Calculated properties

Compound & Symmetry & Case & Method & Remark & γ_surf [J m⁻²] \\
\hline
Ca2LaCu & P4mm & (110) surface, 10.2 Å film & HISS+SOC & doubtful: it includes the strain energy of another functional's geometry & 0.55 \\
Sr3Zn2Sn4 & C2/m, no. 12 & (110) slab, 8.7 Å film & DFT-r2SCAN & - & 0.62 \\
Ti3MoCu2 & P4/mmm, no. 123 & (110) slab, 8.9 Å film & SG4 & doubtful: it includes the strain energy of another functional's geometry & 2.20 \\
WCo3Al2 & P4/mmm, no. 123 & (110) slab, 5.8 Å film & DFT-PBEsol & - & 2.81 \\